Simulation summary

1. orthorhombic osmium sesquisilicide (#60), P incorporated on the Si sublattice, site 8d at 0.13 0.4 0.4, in the growth that favours it most: r2SCAN with HSE06 band edges formation energy with Fermi level at valence band top (charge +1) -0.31 eV, formation energy with Fermi level at valence band top (charge 0) 1.11 eV
2. trigonal CsTa3O6(SeO3)2 (#164), F incorporated on the O sublattice, site 6i at 0.17 0.83 0.39: r2SCAN with HSE06 band edges transition level above valence band (+1/0) 4.13 eV, transition level below conduction band (+1/0) 0.01 eV
3. BaAgAs (P63/mmc), Ge on As's site: r2SCAN+rVV10 with HSE06 band edges transition level above valence band (0/-1) 0.01 eV, transition level below conduction band (0/-1) 0.68 eV
4. cubic gallium arsenide, Mg incorporated on the Ga sublattice next to the Ga vacancy: HSE (remark: Mg_Ga–v_Ga can rearrange into a lower defect) transition level above valence band (-2/-3) 0.86 eV, transition level below conduction band (-2/-3) 0.49 eV, transition level above valence band (-3/-4) 1.20 eV, transition level below conduction band (-3/-4) 0.14 eV